Calculated properties

Migration of the W interstitial in Ta4N3 [I4/mmm] (an ordered alloy) was studied in r2SCAN meta-GGA (remark: not checked against measurements), where its migration barrier within the (001) plane equals 2.45 eV, its 3D migration barrier equals 2.70 eV and its formation energy of the highest transition state for W migration, referenced to bulk W equals 11.68 eV.
A H_C center in carbon [Fd-3m] (charge +1, H relaxed off the site) was studied in HSE06 hybrid DFT (remark: from a small supercell, whose images affect the defect strongly), where its on-site spring constant k_min of hydrogen in the most compliant direction equals 6.6 eV/Å², its H self-force constant in the principal direction of intermediate stiffness equals 6.6 eV/Å² and its on-site IFC of H (stiffest axis) equals 41.1 eV/Å².
Within transition-state theory on rev-vdW-DF2//r2SCAN+rVV10, MoO2Cl2 adsorbed on a full inhibitor layer of butanethiol (bound by BuSH → C4H9* + S* + ½ H2; 2.7 per nm²), less one molecule per cell, on bare W(110) (1.48 nm² cell) (remark: not checked against measurements; with estimated vibrations) is found to have an Arrhenius activation energy Ea,des for desorption of the intact molecule, T = 400 °C of 3.45 eV, a log10 of the molecular desorption rate constant in s⁻¹ at 250 °C of -15.3, a log10 of the molecular desorption rate constant in s⁻¹ at 400 °C of -7.8 and a log10 of the molecular desorption rate constant in s⁻¹ at 550 °C of -3.2.
cubic nickel diphosphide was studied in r2SCAN+rVV10//rev-vdW-DF2 (remark: not checked against measurements), where its E_f (from solid Ni and black phosphorus) equals -0.45 eV atom⁻¹.
Within PBE0-D3(BJ)//ωB97X-D3(BJ), the gas-phase reaction SiCl(CH3)3 + C6H5OH → Si(CH3)3(OC6H5) + HCl (second reactant: a molecular model of a phenolic hydroxyl; surface modeled: an oxidised carbon mask, or a resist) (remark: not checked against measurements) is found to have a molar reaction enthalpy ΔrH at T = 298 K of 12.7 kJ/mol.
Within dielectric-dependent range-separated hybrid r2SCAN, a vacancy on the W sublattice paired with a neighbouring H adatom in free-standing monolayer 2H-WSe2 (remark: such values missed their lab check) is found to have a trap level Et − Ev (-1/-2) of 2.33 eV, a trap depth Ec − Et (-1/-2) of 0.25 eV and a position of the -1/-2 defect transition level relative to E_vac of -3.44 eV.
Within HSE06 on r2SCAN+rVV10 geometries, a slab model of the tetragonal HfO2 (001) surface (P42/nmc, free-standing, 6 cation layers) (indexed on a 3.6 × 3.6 × 5.2 Å cell, with 2 × (O replaced by NH) on each face per 25 Å² cell) (remark: not checked against measurements; it may have no barrier to the lower form; only metastable) is found to have a surface energy σ (mean of both faces, relative to the crystal and free NH3 and H2O at 0 K) of 2.67 J/m^2, a formation energy relative to bulk monoclinic P21/c and gas-phase NH3 and H2O at 0 K of 859.6 meV per cation and a reaction energy relative to the bare film per O replaced by NH, with NH3 consumed and H2O released (negative if favorable) of 1.060 eV.
A nearest-neighbor Al_Si–Na_i pair in silicon (in its lowest form at each charge) was studied in r2SCAN meta-GGA, where its relaxation volume in charge state 0 equals 19.1 Å^3, its biaxial strain coefficient of the formation energy, (001) plane, tensile strain positive, charge state q = 0 equals -146 meV/%, its lowest slope of formation energy vs. tensile strain among defect orientations, uniaxial stress along [110], charge 0 equals -73 meV/% and its rate of change of the formation energy with uniaxial-stress tensile strain along [110], q = 0, highest value over orientations equals -64 meV/%.
Within ωB97M-V//ωB97X-D3(BJ), the gas-phase formation of MoO2BrCl and BBrCl2 from MoO2Br2 and BCl3 via ligand exchange (remark: not checked against measurements) is found to have a relative enthalpy ΔH of the singlet TS in step 1 of 2 at 298 K (separated reactants as zero) of 36.8 kJ/mol.
The band of the antisymmetric C-H stretch of CH2 bonded to C and Si (mixed with the antisymmetric C-H stretch of CH2 bonded to two C; one mode per cell) at the reacting site after the step O-H* + Si(nPr)Cl3 → O-Si(nPr)Cl2* + HCl on a-SiO2 terminated by OH at an areal density of 4.1 nm⁻² (1.5 nm² cell) was studied in r2SCAN+rVV10 (remark: not checked against measurements; one small patch, and a learned potential made the glass; the product may have lower forms), where its IR band intensity per simulation cell (electric field along the surface normal) equals 6.9 km/mol.
the reaction SiH3F* → SiH3* + F* on Co/Si-terminated CoSi(100) was studied in r2SCAN+rVV10//rev-vdW-DF2 (remark: not checked against measurements; the slab's lower magnetic state isn't used), where its ΔE of reaction with adsorbates at infinite separation equals -0.19 eV.
Within HSE06 on r2SCAN geometries, an O atom (bonded to 2 Ga and 2 Zn; 3.63 Å from the defect) at interstitial H (charge -1; as a hydroxyl; nearest metals Zn at 2.4 Å, Zn at 2.5 Å, In at 2.7 Å, In at 2.8 Å and Ga at 3.2 Å) in amorphous InGaZnO4 (cooled at 270 K/ps) (remark: such values missed their lab check; a learned potential made the glass; metals trap two of the electrons, and in HSE06 such forms are almost never as stable as charge +1) is found to have a ¹⁷O quadrupolar coupling constant C_Q of -3.19 MHz.
a 3-monolayer-thick MoS2 film stacked AbA/BcB/AbA (sites lettered from the bottom, anions in capitals) was studied in rev-vdW-DF2 (remark: not checked against measurements), where its valence band edge referenced to the upper vacuum level equals -5.548 eV and its conduction-band minimum (CBM) measured from the upper-surface vacuum level equals -4.480 eV.
Within PBEsol + Landauer transport, an asymmetric grain boundary in MnP-type NiSi with boundary planes (3 -2 5) and (-4 1 -5) and a misorientation angle of 96° (remark: the same calculation in r2SCAN missed its lab check on pure metals' clean boundaries; a lower structure may exist; may not be converged) is found to have a RA product of 2.03 fΩ m², a ⟨R⟩ for electrons impinging from the (3 -2 5) grain of 54.8 %, a ⟨R⟩ for electrons impinging from the (-4 1 -5) grain of 56.2 % and an area-normalized Landauer conductance of 0.2737 ×10¹⁵ S/m².
a substrate-free Hf0.5Zr0.5O2 film with a thickness of 6 cation layers, cut parallel to the (100) plane of the polar Pca21 crystal (polar axis c, Hf and Zr in alternate planes, at +3% biaxial strain, bare) was studied in LDA on r2SCAN+rVV10 geometries (remark: not checked against measurements; it may have no barrier to the lower form; only metastable), where its surface energy σ (mean of both faces, relative to the equally strained crystal) equals 1.91 J/m^2, its formation energy from unstrained monoclinic (P21/c) bulk equals 708.2 meV per cation and its vacuum level step across the film (positive-polarization side minus negative-polarization side) equals 0.44 eV.
a single gas-phase pair of neutral O and Tl atoms (lowest electronic state found, relative to the separate atoms) was studied in scalar-relativistic CCSD(T) (remark: not checked against measurements), where its interatomic potential energy U(r) at r = 0.5 Å equals 1016.4 eV, its interatomic potential energy U(r) at r = 0.6 Å equals 564.4 eV and its interatomic potential energy U(r) at r = 0.7 Å equals 327.2 eV.
Within harmonic transition-state theory on RPBE//rev-vdW-DF2, the reaction Si2Cl6* → SiCl2SiCl3* + Cl* on Si-terminated Mo3Si(110) (remark: DFT didn't follow the whole path) is found to have a log10 of the backward rate constant in site⁻¹ s⁻¹ at 300 °C and unit coverages of 0.1 and a reactive sticking coefficient at 300 °C (log10) of -14.8.
BiPd [P6_3/mmc] was studied in r2SCAN + spin-orbit coupling (remark: not checked against measurements), where its ρ₀λ product along a (constant mean free path approximation) equals 11.7 ×10⁻¹⁶ Ω m², its ρλ along the c axis at constant λ equals 14.4 ×10⁻¹⁶ Ω m² and its product of bulk resistivity and electron mean free path, averaged over current directions, with constant mean free path equals 12.5 ×10⁻¹⁶ Ω m².
Within rev-vdW-DF2, CHC adsorbed on Ru(0001) precovered with 3.9 CN per nm² (1.02 nm² cell) (remark: this method missed its lab check on clean surfaces) is found to have a formation energy referenced to gas-phase CH4 and H2 of 2.40 eV and an adsorption energy difference from the bare surface (positive if weaker) of 0.56 eV.
Pca2₁ Hf0.5Zr0.5O2 with 3.12% Sr on cation sites, compensated by vacancies on 1.56% of O sites ((001) film at +3% biaxial strain, one quasi-random Zr16Hf15SrO63 cell) was studied in HSE06 on r2SCAN+rVV10 geometries (remark: not checked against measurements), where its computed band-gap energy (counting any defect levels) equals 4.97 eV.
Within RPBE, pseudomorphic Zn/Ag(110) (remark: the same calculation in r2SCAN+rVV10 missed its lab check on wetting; two layers have merged into one denser, buckled layer) is found to have a ΔEf (ML 2) per atom vs. unstrained bulk metal of 0.09 eV and a ΔEf (ML 3) per atom vs. unstrained bulk metal of -0.16 eV.
the AlH(CH3)2Cl* + Cu* -> Al(CH3)2Cl* + CuH* step on the Al-terminated θ-CuAl2(001) slab was studied in optB88-vdW//rev-vdW-DF2 (remark: this method puts whole depositions too far uphill; an adsorbate has partly split; the surface itself rearranges), where its ΔE of reaction with adsorbates at infinite separation equals 0.02 eV.
Within r2SCAN meta-GGA, a free-standing 0.63 nm diameter [110] nanowire of Nb [Im-3m] (8 atoms per repeat) is found to have an average bond length change upon relaxation from the ideal cut of -5.4 % and a greatest width of the nanowire between atomic centres of 4.8 angstrom.
Cu-Al divacancy in Cu2Al3 [P-3m1] was studied in RPBE + transition-state theory with r2SCAN vibrations (remark: the same calculation in r2SCAN missed its lab check on diffusion in compounds; its lowest form is 2 × Cu vacancy plus Cu on Al's site; a lower path may exist), where its lg D of the migrating defect in the [001] direction (c axis), D in cm² s⁻¹, 300 °C equals -10.1.
Within rev-vdW-DF2, MoO2(C2H4)F* on Mo(110) is found to have a C–C bond length in the adsorbate of 1.49 angstrom, a d_Mo–H of the adsorbed species of 2.01 angstrom, a d_Mo–F of the adsorbed species of 1.91 angstrom and a longest intra-adsorbate Mo-O bond length of 2.13 angstrom.
the reaction SiF2CH3* → SiFCH3* + F* on Ir(111) was studied in harmonic transition-state theory on optB88-vdW//rev-vdW-DF2 (remark: the same calculation in rev-vdW-DF2 missed its lab check on barriers), where its 200 °C forward rate constant, log10(k/s⁻¹) equals -2.6, its 300 °C forward rate constant, log10(k/s⁻¹) equals 0.1, its 400 °C forward rate constant, log10(k/s⁻¹) equals 2.0 and its log10 of the backward rate constant in site⁻¹ s⁻¹ at 300 °C and unit coverages equals 9.7.
Within r2SCAN+rVV10, a single Y atom on free-standing graphene with a divacancy whose rim is decorated with one H on each of its 4 atoms (where it lands, in a periodic sheet of 74 atoms) is found to have a Φ (atom side) of 3.24 eV.
Within DD-PBE0 on r2SCAN geometries, an added molybdenum atom in borosilicate glass with B:Si = 4:15 (charge +2, Fermi level at mid-gap, mean over cells' lowest sites) (remark: not checked against measurements; the glass is a bond-switching model) is found to have a dissolution energy with respect to a free Mo atom of -1.20 eV.
Within ωB97M-V/SMD//B3LYP-D4 with no outer waters, the reaction [Mn(H2O)6]²⁺ + NH3 ⇌ [Mn(NH3)(H2O)6]²⁺ in aqueous solution (remark: this method missed its lab check; the method's mean absolute error on like measurements is 8.1 log units) is found to have a log10 of the stability constant at 25 °C of 0.0 and a ΔG° of reaction at 25 °C of -0.1 kJ/mol.
Within a collision-limit estimate on r2SCAN-D4//PBE0-D3(BJ), the gas-phase reaction [Lu(NMe2)3]2 → 2 Lu(NMe2)3 (remark: not checked against measurements) is found to have a log₁₀ of the upper-bound high-pressure-limit rate coefficient in s⁻¹ at 200 °C of -10.8, a log₁₀ of the upper-bound high-pressure-limit rate coefficient in s⁻¹ at 300 °C of -5.5 and a log₁₀ of the upper-bound high-pressure-limit rate coefficient in s⁻¹ at 400 °C of -1.8.
Cu2CaGe2 [I4/mmm] was studied in r2SCAN meta-GGA (remark: not checked against measurements), where its λep equals 0.308, its λtr (∥ a) equals 0.316, its λtr along the c axis equals 0.305 and its Allen-Dynes logarithmic average phonon frequency equals 14.6 meV.
Within r2SCAN meta-GGA, a single N-for-O substitution in an amorphous oxide with cation composition In:Ga:Zn = 5:1:3 (mean over sites) (remark: a learned potential made the glass; not checked against measurements, and a related check on crystals missed; a single hole may be bound too weakly) is found to have a trap depth Ec − Et (+1/0) of 0.56 eV, a trap depth Ec − Et (0/-1) of 0.25 eV, a trap level Et − Ev (+1/0) of 0.49 eV and a trap level Et − Ev (0/-1) of 0.80 eV.